Q: What does r2SCAN + SOC give for Nb4FeP (space group P4/mcc)?
A: The m_orb(Nb) for M ∥ c is -0.011 μB.

Q: What does r2SCAN + SOC give for Ti6Co5Pd (space group Immm)?
A: The orbital moment μ_L of Pd for b-axis magnetisation is 0.009 μB.

Q: What does r2SCAN + SOC give for MnNi5Zn2 (space group I4/mmm)?
A: The m_orb(Mn) for M ∥ c is 0.016 μB and the orbital moment μ_L of Mn for spins parallel to the a axis is 0.015 μB.

Task: estimate the r2SCAN + SOC result for Cr(NH3)2F3 (space group C2/m).
Answer: Cr orbital magnetic moment (spin quantization axis along [0.88 0.16 1]) -0.026 μB and Cr orbital magnetic moment (spin quantization axis along [−0.17 −0.09 1]) -0.025 μB

Q: What does r2SCAN + SOC give for CrCoIr6 (space group P4/mmm)?
A: The m_orb(Cr) for M ∥ c is 0.031 μB and the Co orbital moment for magnetization along [110] is 0.107 μB.

Q: What does r2SCAN + SOC give for CrFe8 (space group I4/mmm)?
A: The m_orb(Cr) for M ∥ c is -0.020 μB and the orbital moment μ_L of Cr for spins parallel to the a axis is -0.018 μB.

Task: estimate the r2SCAN + SOC result for Zr6MnBi2 (space group P-62m).
Answer: m_orb(Mn) for M ∥ c 0.001 μB and orbital moment μ_L of Mn for b-axis magnetisation -0.006 μB

Q: What does r2SCAN + SOC give for FeIr (space group I41/amd)?
A: The Fe orbital magnetic moment (spin quantization axis along [0 1 −0.60]) is 0.091 μB, the Ir orbital magnetic moment (spin quantization axis along [0 1 −0.60]) is 0.058 μB and the orbital moment μ_L of Ir for spins parallel to the a axis is 0.036 μB.

Q: What does r2SCAN + SOC give for Y2Ru3Al (space group P63/mmc)?
A: The m_orb(Ru) for M ∥ c is 0.054 μB, the m_orb(Al) for M ∥ c is -0.001 μB, the orbital moment μ_L of Y for spins parallel to the a axis is -0.011 μB, the orbital moment μ_L of Ru for spins parallel to the a axis is 0.052 μB and the orbital moment μ_L of Al for spins parallel to the a axis is -0.004 μB.

Q: What does r2SCAN + SOC give for FeTiSbO6 (space group P-31c)?
A: The m_orb(Fe) for M ∥ c is 0.014 μB and the Fe orbital moment for magnetization along [1 −1 0] is 0.016 μB.

Task: estimate the r2SCAN + SOC result for Co2IrGa3 (space group P4/mmm).
Answer: orbital moment μ_L of Co for spins parallel to the a axis 0.031 μB

Task: estimate the r2SCAN + SOC result for Fe5Zn2Al (space group I4/mmm).
Answer: m_orb(Zn) for M ∥ c -0.002 μB, m_orb(Al) for M ∥ c -0.002 μB, orbital moment μ_L of Zn for spins parallel to the a axis -0.003 μB and orbital moment μ_L of Al for spins parallel to the a axis -0.002 μB